With r2SCAN+rVV10, we obtain for the etch step (*Ge)GeH2Cl → *GeCl + GeH2(g) (GeH2 leaving) on Ge(111) with a single hydrogen atom chemisorbed on each first-layer germanium atom (1.25 nm² cell) (remark: the saddle covers only part of the step; so low a frequency is only rough) a lower bound for the imaginary wavenumber at the transition state of 51 cm⁻¹.
With r2SCAN+rVV10, we obtain for the reaction O-TiBr3* + H2O → O-TiBr2(OH)* + HBr (co-reactant's ligand exchange; following O-H* + TiBr4 → O-TiBr3* + HBr; the grafted Ti is bonded to one O of the surface) on (101) face of α-cristobalite (SiO2) bearing 4.9 single silanols (≡Si–OH) per square nanometre (1.63 nm² cell) (remark: so low a frequency is only rough) an imaginary wavenumber of the transition state (lower limit) of 72 cm⁻¹.
With r2SCAN+rVV10, we obtain for the reaction N-H* + Ta(NtBu)(NEt2)3 → N-Ta(NHtBu)(NEt2)3* (addition across a double bond) on β-Si3N4(0001) with 6.0 NH2 and 6.0 NH per nm² (1.50 nm² cell) (remark: so low a frequency is only rough) an imaginary wavenumber of the transition state (lower limit) of 81 cm⁻¹.
With r2SCAN+rVV10, we obtain for the reaction SiH3(NSi2H6) → SiH3* + NSi2H6* (dissociative adsorption) on monoclinic HfO2(-111), bare (1.31 nm² cell) (remark: so low a frequency is only rough) an imaginary wavenumber of the transition state (lower limit) of 152 cm⁻¹.
With r2SCAN+rVV10, we obtain for the reaction O-H* + O-Al(NMe2)2* → (O)2Al(NMe2)* + HNMe2 (later ligand exchange; following O-H* + Al(NMe2)3 → O-Al(NMe2)2* + HNMe2; the grafted Al is bonded to one O and one OH of the surface) on hydroxylated α-Al2O3(0001) slab carrying 15.3 bridging OH groups per square nanometre (1.37 nm² cell) (remark: so low a frequency is only rough) an imaginary wavenumber of the transition state (lower limit) of 88 cm⁻¹.
With r2SCAN+rVV10, we obtain for the reaction GaCl3(g) → GaCl2* + Cl* (dissociative adsorption; GaCl2 goes to the As atom and Cl to the Al atom) at two bonded surface atoms (bare Al and bare As) on clean AlAs(110) (1.36 nm² cell) (remark: the saddle may be that of another motion; so low a frequency is only rough) an imaginary wavenumber of the transition state (lower limit) of 17 cm⁻¹.
Calculations on the etch step HF(g) → F (on 1 Ta) + H (on 1 OH) (HF splitting its H-F bond, starting over Ta and O) on amorphous Ta2O5 with 4.7 OH per nm² (1.27 nm² cell) with r2SCAN+rVV10 (remark: one patch of a glass that a learned potential made; the surface is metastable, as it has a lower form; so low a frequency is only rough) yield a lower bound for the imaginary wavenumber at the transition state of 74 cm⁻¹.